Computed values

Compound & Case & Functional & EA [eV] \\
\hline
MoTe$_{2}$ (molybdenum(IV) telluride) & two-dimensional (2D) nanosheet & rev-vdW-DF2 & 4.0 \\